Relaxed structures from a DFT study of S on C's site at the C core of the Lomer edge dislocation in SiC (F-43m)

They can include metastable forms and reference structures, such as a clean host or a free molecule. Learned potentials proposed many of the starting structures, and made any amorphous part.

The defect in the dipole's cell (C279SSi280), relaxed in r2SCAN:
560
Lattice="15.3561 -15.482 -1.5404 15.3562 15.482 1.5401 0 0 12.3218" pbc="T T T"
Si 15.325 -13.818 0.002
C 16.972 -12.724 0.002
C 13.926 -12.646 0.002
Si 15.75 -9.395 0.001
Si 18.826 -9.446 0
Si 12.741 -9.314 0
Si 9.729 -9.203 0
C 20.425 -8.361 -0.002
C 14.277 -8.263 0
C 17.312 -8.306 0
C 8.186 -8.195 0
C 11.271 -8.206 0
Si 6.649 -5.16 0
Si 9.725 -5.16 0
Si 12.733 -5.07 0
Si 15.725 -4.989 0
Si 18.8 -4.957 -0.004
Si 21.921 -4.917 -0.011
Si 25.11 -4.893 -0.001
C 8.187 -4.176 0
C 5.179 -4.058 0.001
C 11.195 -4.058 0
C 14.16 -3.906 0
C 17.206 -3.862 0
C 20.315 -3.8 -0.005
C 26.76 -3.809 -0.014
C 23.497 -3.728 -0.024
Si 7.04 -1.038 0
Si 9.338 -1.038 0
Si 4.183 -0.674 0.001
Si 12.197 -0.676 -0.001
Si 1.139 -0.577 -0.002
Si 15.245 -0.581 -0.001
Si 18.34 -0.514 -0.003
Si 28.769 -0.505 -0.012
Si 21.528 -0.363 -0.012
C 15.075 -14.902 1.544
Si 14.083 -11.554 1.544
Si 17.128 -11.63 1.542
C 18.76 -10.563 1.541
C 15.668 -10.487 1.542
C 12.682 -10.37 1.541
Si 8.186 -7.181 1.54
Si 11.272 -7.184 1.54
Si 14.286 -7.194 1.541
Si 17.321 -7.196 1.541
Si 20.424 -7.221 1.541
Si 23.533 -7.225 1.539
C 6.639 -6.176 1.54
C 9.733 -6.176 1.54
C 12.776 -6.117 1.54
C 15.785 -6.083 1.541
C 18.86 -6.08 1.54
C 21.973 -6.055 1.54
Si 8.188 -3.173 1.54
Si 5.253 -3.015 1.541
Si 11.123 -3.015 1.54
Si 14.034 -2.821 1.54
Si 17.072 -2.762 1.539
Si 23.14 -2.764 1.535
Si 27.085 -2.829 1.541
Si 20.182 -2.689 1.541
C 6.773 -2.047 1.541
C 9.603 -2.048 1.54
C 3.935 -1.756 1.541
C 12.442 -1.757 1.54
C 15.455 -1.669 1.54
C 18.529 -1.61 1.538
C 28.573 -1.605 1.541
C 21.685 -1.493 1.54
S 25.292 -1.484 1.542
Si 6.238 1.437 1.541
Si 10.141 1.435 1.54
Si 3.054 1.6 1.542
Si 13.327 1.597 1.539
Si 16.414 1.66 1.539
Si 19.436 1.754 1.539
Si 27.672 1.778 1.542
Si 22.258 2.085 1.541
Si 24.841 2.106 1.54
C 8.185 2.407 1.54
C 4.78 2.655 1.542
C 11.595 2.655 1.539
C 14.763 2.756 1.539
C 17.816 2.826 1.539
C 20.704 3.042 1.54
C 26.397 3.053 1.54
C 23.544 3.326 1.54
Si 6.619 5.942 1.54
Si 9.751 5.942 1.539
Si 12.902 6.037 1.54
Si 15.984 6.081 1.539
Si 18.992 6.161 1.54
Si 21.999 6.278 1.54
C 8.184 7.105 1.539
C 11.297 7.126 1.539
C 14.419 7.172 1.538
C 17.455 7.215 1.54
C 20.459 7.275 1.54
Si 18.998 10.41 1.541
Si 12.934 10.508 1.531
Si 16.008 10.488 1.538
C 14.525 11.619 1.538
C 17.57 11.576 1.542
Si 15.328 -13.815 3.087
C 16.974 -12.722 3.083
C 13.932 -12.639 3.088
Si 15.75 -9.394 3.082
Si 18.826 -9.446 3.083
Si 12.741 -9.313 3.082
Si 9.729 -9.202 3.081
C 20.426 -8.361 3.083
C 14.278 -8.263 3.081
C 17.313 -8.305 3.082
C 8.186 -8.195 3.08
C 11.271 -8.205 3.081
Si 6.649 -5.16 3.081
Si 9.725 -5.16 3.08
Si 12.733 -5.07 3.081
Si 15.725 -4.989 3.08
Si 18.802 -4.957 3.085
Si 21.92 -4.915 3.09
Si 25.114 -4.892 3.079
C 8.187 -4.176 3.08
C 5.179 -4.058 3.081
C 11.195 -4.058 3.08
C 14.161 -3.906 3.081
C 17.206 -3.862 3.08
C 20.315 -3.801 3.085
C 26.762 -3.81 3.095
C 23.498 -3.723 3.099
Si 7.04 -1.038 3.081
Si 9.338 -1.038 3.08
Si 4.183 -0.674 3.082
Si 12.197 -0.676 3.08
Si 1.14 -0.577 3.085
Si 15.245 -0.581 3.081
Si 18.342 -0.514 3.082
Si 28.769 -0.504 3.095
Si 21.526 -0.363 3.092
C 5.899 0.378 3.082
C 10.479 0.377 3.08
C 2.803 0.518 3.083
C 13.577 0.515 3.079
C 16.664 0.575 3.08
C 19.761 0.667 3.079
C 27.362 0.7 3.106
C 22.732 1.062 3.083
C 24.367 1.101 3.087
Si 8.187 3.575 3.08
Si 4.909 3.76 3.082
Si 11.467 3.759 3.08
Si 14.606 3.848 3.08
Si 17.655 3.914 3.08
Si 20.607 4.098 3.081
Si 26.485 4.111 3.083
Si 23.542 4.296 3.08
C 6.596 4.78 3.081
C 9.778 4.78 3.08
C 12.971 4.919 3.079
C 16.067 4.989 3.08
C 19.054 5.104 3.08
C 22.011 5.27 3.08
C 25.075 5.271 3.08
Si 11.296 8.266 3.08
Si 14.41 8.277 3.08
Si 17.445 8.283 3.081
Si 20.457 8.296 3.081
C 9.736 9.442 3.08
C 12.867 9.397 3.08
C 15.945 9.397 3.081
C 18.953 9.364 3.081
Si 14.678 12.714 3.081
Si 17.703 12.66 3.082
C 16.284 13.818 3.082
Si 25.638 -0.188 3.3
C 15.072 -14.902 4.624
Si 14.085 -11.551 4.627
Si 17.129 -11.629 4.623
C 18.761 -10.562 4.623
C 15.671 -10.484 4.624
C 12.683 -10.367 4.623
Si 8.186 -7.18 4.621
Si 11.272 -7.183 4.621
Si 14.288 -7.193 4.621
Si 17.323 -7.195 4.623
Si 20.426 -7.218 4.625
Si 23.54 -7.221 4.621
C 6.639 -6.176 4.621
C 9.733 -6.176 4.621
C 12.777 -6.117 4.621
C 15.787 -6.082 4.621
C 18.862 -6.081 4.623
C 21.977 -6.054 4.628
Si 8.188 -3.173 4.621
Si 5.252 -3.015 4.622
Si 11.125 -3.015 4.621
Si 14.039 -2.821 4.621
Si 17.091 -2.761 4.621
Si 20.238 -2.675 4.623
Si 26.851 -2.669 4.63
Si 23.519 -2.541 4.626
C 6.772 -2.048 4.621
C 9.603 -2.048 4.621
C 3.931 -1.757 4.622
C 12.445 -1.758 4.62
C 15.463 -1.67 4.62
C 18.554 -1.612 4.62
C 28.541 -1.607 4.623
C 21.761 -1.482 4.62
C 25.344 -1.466 4.642
Si 6.239 1.437 4.622
Si 10.142 1.435 4.621
Si 3.054 1.6 4.623
Si 13.326 1.597 4.62
Si 16.414 1.66 4.621
Si 19.433 1.755 4.622
Si 27.679 1.787 4.649
Si 22.253 2.087 4.625
Si 24.836 2.124 4.648
C 8.185 2.408 4.621
C 4.781 2.655 4.623
C 11.595 2.654 4.62
C 14.762 2.756 4.62
C 17.815 2.827 4.62
C 20.7 3.044 4.621
C 26.398 3.061 4.627
C 23.535 3.334 4.624
Si 6.62 5.942 4.621
Si 9.751 5.942 4.621
Si 12.902 6.037 4.62
Si 15.984 6.081 4.621
Si 18.992 6.161 4.62
Si 21.999 6.278 4.621
C 8.185 7.105 4.621
C 11.297 7.126 4.62
C 14.419 7.172 4.621
C 17.455 7.215 4.621
C 20.459 7.275 4.621
Si 18.998 10.41 4.621
Si 12.934 10.508 4.63
Si 16.009 10.488 4.624
C 14.525 11.62 4.624
C 17.57 11.576 4.621
Si 15.322 -13.816 6.163
C 16.972 -12.723 6.163
C 13.925 -12.643 6.163
Si 15.752 -9.392 6.163
Si 18.828 -9.445 6.163
Si 12.742 -9.31 6.162
Si 9.729 -9.199 6.161
C 20.428 -8.36 6.164
C 14.28 -8.261 6.162
C 17.315 -8.304 6.163
C 8.185 -8.193 6.161
C 11.271 -8.204 6.161
Si 6.648 -5.16 6.161
Si 9.726 -5.159 6.161
Si 12.735 -5.069 6.161
Si 15.731 -4.988 6.162
Si 18.816 -4.951 6.161
Si 21.959 -4.884 6.163
Si 25.12 -4.877 6.156
C 8.187 -4.176 6.161
C 5.178 -4.058 6.161
C 11.196 -4.058 6.161
C 14.164 -3.906 6.161
C 17.215 -3.861 6.161
C 20.338 -3.794 6.162
C 26.75 -3.791 6.16
C 23.541 -3.69 6.159
Si 7.039 -1.038 6.161
Si 9.338 -1.038 6.161
Si 4.181 -0.675 6.162
Si 12.198 -0.676 6.161
Si 1.133 -0.578 6.163
Si 15.248 -0.582 6.161
Si 18.349 -0.515 6.161
Si 28.749 -0.507 6.168
Si 21.543 -0.362 6.164
Si 25.554 -0.349 6.189
C 5.899 0.378 6.162
C 10.479 0.376 6.16
C 2.801 0.517 6.163
C 13.578 0.514 6.16
C 16.665 0.575 6.16
C 19.762 0.67 6.161
C 27.338 0.682 6.168
C 22.727 1.069 6.162
C 24.366 1.076 6.164
Si 8.188 3.575 6.161
Si 4.91 3.761 6.162
Si 11.467 3.759 6.16
Si 14.606 3.848 6.16
Si 17.654 3.915 6.16
Si 20.606 4.1 6.162
Si 26.485 4.115 6.167
Si 23.539 4.3 6.166
C 6.597 4.781 6.162
C 9.778 4.78 6.161
C 12.97 4.92 6.16
C 16.067 4.99 6.16
C 19.052 5.106 6.161
C 22.008 5.273 6.162
C 25.074 5.274 6.162
Si 11.293 8.268 6.16
Si 14.41 8.278 6.164
Si 17.444 8.283 6.162
Si 20.456 8.297 6.161
C 9.739 9.445 6.159
C 12.868 9.396 6.167
C 15.944 9.396 6.162
C 18.952 9.364 6.161
Si 14.649 12.72 6.166
Si 17.694 12.661 6.162
C 16.272 13.815 6.163
C 15.071 -14.902 7.702
Si 14.085 -11.551 7.699
Si 17.128 -11.63 7.702
C 18.76 -10.564 7.702
C 15.67 -10.485 7.702
C 12.683 -10.367 7.7
Si 8.186 -7.18 7.702
Si 11.273 -7.182 7.702
Si 14.289 -7.192 7.702
Si 17.326 -7.193 7.702
Si 20.433 -7.21 7.701
Si 23.542 -7.213 7.7
C 6.639 -6.176 7.702
C 9.733 -6.175 7.702
C 12.778 -6.117 7.702
C 15.789 -6.081 7.702
C 18.867 -6.077 7.701
C 21.988 -6.039 7.7
Si 8.187 -3.173 7.701
Si 5.25 -3.015 7.702
Si 11.125 -3.015 7.701
Si 14.041 -2.821 7.701
Si 17.094 -2.76 7.701
Si 20.251 -2.671 7.701
Si 26.842 -2.671 7.701
Si 23.531 -2.54 7.699
C 6.771 -2.048 7.701
C 9.604 -2.049 7.701
C 3.93 -1.757 7.702
C 12.446 -1.758 7.701
C 15.465 -1.67 7.701
C 18.558 -1.612 7.7
C 28.533 -1.609 7.702
C 21.767 -1.479 7.701
C 25.324 -1.479 7.701
Si 6.238 1.436 7.702
Si 10.142 1.435 7.701
Si 3.053 1.599 7.703
Si 13.327 1.597 7.7
Si 16.414 1.66 7.7
Si 19.435 1.756 7.701
Si 27.664 1.769 7.703
Si 22.254 2.088 7.701
Si 24.835 2.1 7.701
C 8.185 2.407 7.701
C 4.781 2.655 7.702
C 11.595 2.654 7.7
C 14.762 2.756 7.7
C 17.815 2.827 7.7
C 20.7 3.046 7.701
C 26.393 3.054 7.702
C 23.542 3.328 7.701
Si 6.622 5.943 7.703
Si 9.752 5.943 7.701
Si 12.902 6.037 7.701
Si 15.983 6.081 7.701
Si 18.991 6.161 7.702
Si 21.997 6.28 7.701
C 8.186 7.107 7.702
C 11.297 7.127 7.701
C 14.418 7.172 7.702
C 17.454 7.215 7.702
C 20.457 7.277 7.702
Si 18.996 10.411 7.702
Si 12.915 10.531 7.705
Si 16.001 10.491 7.702
C 14.518 11.621 7.702
C 17.567 11.576 7.702
Si 15.327 -13.816 9.239
C 16.973 -12.723 9.243
C 13.931 -12.641 9.239
Si 15.751 -9.394 9.242
Si 18.827 -9.446 9.241
Si 12.741 -9.313 9.241
Si 9.729 -9.202 9.241
C 20.427 -8.361 9.239
C 14.278 -8.262 9.242
C 17.313 -8.306 9.241
C 8.186 -8.195 9.242
C 11.271 -8.205 9.242
Si 6.648 -5.16 9.242
Si 9.726 -5.159 9.242
Si 12.735 -5.069 9.242
Si 15.73 -4.987 9.241
Si 18.816 -4.951 9.242
Si 21.956 -4.885 9.238
Si 25.12 -4.878 9.244
C 8.187 -4.176 9.242
C 5.177 -4.058 9.242
C 11.196 -4.058 9.241
C 14.164 -3.906 9.242
C 17.214 -3.861 9.241
C 20.336 -3.794 9.24
C 26.749 -3.792 9.242
C 23.54 -3.691 9.241
Si 7.039 -1.038 9.241
Si 9.338 -1.038 9.241
Si 4.18 -0.675 9.242
Si 12.198 -0.676 9.241
Si 1.132 -0.579 9.242
Si 15.248 -0.582 9.241
Si 18.349 -0.515 9.24
Si 28.747 -0.508 9.236
Si 21.541 -0.362 9.237
Si 25.555 -0.35 9.213
C 5.898 0.377 9.242
C 10.479 0.376 9.241
C 2.801 0.517 9.243
C 13.578 0.514 9.24
C 16.665 0.575 9.24
C 19.762 0.67 9.24
C 27.337 0.681 9.238
C 22.726 1.069 9.24
C 24.366 1.076 9.237
Si 8.188 3.575 9.241
Si 4.91 3.76 9.242
Si 11.467 3.759 9.24
Si 14.605 3.848 9.24
Si 17.655 3.915 9.24
Si 20.605 4.1 9.241
Si 26.485 4.115 9.236
Si 23.539 4.3 9.237
C 6.597 4.78 9.241
C 9.778 4.78 9.241
C 12.97 4.919 9.24
C 16.067 4.989 9.241
C 19.052 5.105 9.242
C 22.008 5.273 9.24
C 25.074 5.274 9.24
Si 11.294 8.274 9.241
Si 14.405 8.284 9.241
Si 17.443 8.284 9.242
Si 20.456 8.297 9.242
C 9.741 9.449 9.24
C 12.864 9.404 9.241
C 15.943 9.398 9.242
C 18.951 9.364 9.242
Si 14.638 12.721 9.242
Si 17.692 12.661 9.242
C 16.268 13.814 9.243
C 15.074 -14.903 10.783
Si 14.083 -11.554 10.782
Si 17.128 -11.63 10.782
C 18.76 -10.563 10.782
C 15.668 -10.487 10.783
C 12.682 -10.37 10.782
Si 8.186 -7.181 10.782
Si 11.272 -7.183 10.782
Si 14.287 -7.194 10.782
Si 17.322 -7.196 10.781
Si 20.424 -7.219 10.776
Si 23.538 -7.221 10.78
C 6.639 -6.176 10.782
C 9.733 -6.176 10.782
C 12.777 -6.117 10.782
C 15.786 -6.082 10.781
C 18.861 -6.082 10.779
C 21.974 -6.055 10.772
Si 8.188 -3.173 10.782
Si 5.251 -3.015 10.782
Si 11.124 -3.015 10.782
Si 14.039 -2.821 10.781
Si 17.091 -2.761 10.781
Si 20.237 -2.675 10.778
Si 26.85 -2.67 10.771
Si 23.518 -2.543 10.776
C 6.772 -2.048 10.782
C 9.603 -2.048 10.781
C 3.931 -1.757 10.783
C 12.445 -1.758 10.781
C 15.463 -1.67 10.781
C 18.554 -1.612 10.78
C 28.54 -1.608 10.781
C 21.761 -1.482 10.78
C 25.342 -1.467 10.761
Si 6.239 1.436 10.782
Si 10.142 1.435 10.781
Si 3.053 1.599 10.782
Si 13.326 1.597 10.78
Si 16.414 1.66 10.78
Si 19.433 1.755 10.779
Si 27.677 1.786 10.757
Si 22.253 2.087 10.777
Si 24.835 2.124 10.754
C 8.185 2.407 10.781
C 4.781 2.655 10.783
C 11.595 2.654 10.78
C 14.762 2.756 10.78
C 17.815 2.827 10.78
C 20.7 3.044 10.782
C 26.397 3.06 10.776
C 23.535 3.334 10.778
Si 6.621 5.942 10.78
Si 9.751 5.943 10.781
Si 12.902 6.037 10.78
Si 15.983 6.081 10.78
Si 18.992 6.161 10.782
Si 21.999 6.278 10.782
C 8.185 7.107 10.78
C 11.296 7.127 10.78
C 14.418 7.172 10.779
C 17.454 7.215 10.782
C 20.458 7.275 10.782
Si 18.996 10.411 10.782
Si 12.914 10.531 10.778
Si 16.001 10.492 10.782
C 14.517 11.621 10.782
C 17.567 11.576 10.782
Si 25.633 -0.189 12.103
C 5.899 0.378 12.322
C 10.479 0.377 12.321
C 2.802 0.517 12.323
C 13.576 0.515 12.32
C 16.663 0.575 12.32
C 19.761 0.667 12.321
C 27.36 0.697 12.301
C 22.731 1.063 12.319
C 24.365 1.102 12.314
Si 8.187 3.575 12.321
Si 4.909 3.76 12.322
Si 11.467 3.759 12.32
Si 14.606 3.848 12.32
Si 17.655 3.914 12.321
Si 20.607 4.098 12.322
Si 26.485 4.111 12.32
Si 23.541 4.296 12.322
C 6.596 4.78 12.321
C 9.778 4.78 12.321
C 12.97 4.92 12.32
C 16.067 4.989 12.321
C 19.054 5.104 12.322
C 22.01 5.27 12.322
C 25.075 5.271 12.322
Si 11.292 8.268 12.32
Si 14.41 8.279 12.319
Si 17.444 8.283 12.321
Si 20.457 8.297 12.322
C 9.737 9.444 12.322
C 12.867 9.396 12.315
C 15.944 9.396 12.321
C 18.952 9.364 12.322
Si 14.648 12.72 12.319
Si 17.693 12.661 12.322
C 16.271 13.815 12.323
